Calculated properties

At the r2SCAN meta-GGA level, a neutral gallium-on-titanium antisite (Ga(Ti)) in Ti3Co2Ga3 (space group P31m) (24-atom supercell, referenced to the pure elements) shows an energy of formation of 1.55 eV.